According to PBE0-D3(BJ) on r²SCAN+rVV10 geometries, one Ar atom in amorphous TiO2 (at one cell's bottleneck, in a ring of 5 Ti and 5 O atoms, centred 1.36 Å from the nearest atom of the undisturbed glass, closest contact Ar to O 2.40 Å) (remark: not checked against measurements; a learned potential made the glass) has an Ea for permeation (highest transition state on the easiest route through the glass vs. the free gas) of 3.93 eV and a diffusion energy barrier ΔE_diff (top of the easiest pathway through the glass, with the lowest-energy site as zero) of 2.77 eV.
According to r²SCAN+rVV10, the band of the symmetric B-H stretch of BH2 bonded to two Si (one mode per cell) at the reacting site after the step B2H6(g) → BH3* + BH3(g) (at the two atoms of one dimer (bare Si and bare Si)) on Si(001)-(2×1) surface terminated with hydrogen except at the reaction site (2.4 nm² cell) (remark: the product may have lower forms) has a d_avg of the bonds involved in the stretching mode of 1.198 Å and a Cartesian interatomic force constant along the bond of 21.1 eV/Å².